First-principles data

With rev-vdW-DF2, we obtain for Ti in place of one Nb atom 4.1 Å below the Si-terminated NbSi2(10-12) surface a shortest Ti–Nb distance of 3.20 Å.